Simulation summary

According to r2SCAN+rVV10//rev-vdW-DF2, a (1 0 2)-oriented surface of Ni2Si (Pnma) (outer planes as cut: Si/Si/Si/Si at depths of 0.0/0.1/0.2/0.3 Å, axes: 5.0 × 3.7 × 7.0 Å) (remark: not checked against measurements) has a workfunction of 4.86 eV. Experiment gives Ni2Si (Pnma) a work function of 4.9 eV.
At the DD-r2SCAN level, a complex of a substitutional F impurity at the O site and a substitutional Mg impurity at the Al site (FO–MgAl) in alpha-Al2O3 (R-3c) (lowest formation energy configuration for each q) (remark: not checked against measurements) shows a (+1/0) level relative to the valence band maximum of 1.28 eV, a pressure coefficient of the (+1/0) charge transition level with respect to the valence band edge of -9 meV/GPa and a pressure coefficient of E_C − ε(+1/0) of 59 meV/GPa.
According to scalar-relativistic LDA, a neutral P atom interacting with a neutral Zr atom in vacuum (lowest state found, E(AB) − E(A) − E(B)) (remark: not checked against measurements) has an interaction potential at an internuclear distance of 1.8 Å of -2.695 eV and an interaction potential at an internuclear distance of 2 Å of -5.063 eV.
At the PBEsol level, Ge-substituted Hf0.25Zr0.75O2 (monoclinic, P21/c) with a Ge cation fraction of 6.25% (cell and ions relaxed to zero stress, single Zr23Hf7Ge2O64 SQS cell) (remark: not checked against measurements) shows an E − E_Pca2_1 of -48.4 meV per formula unit.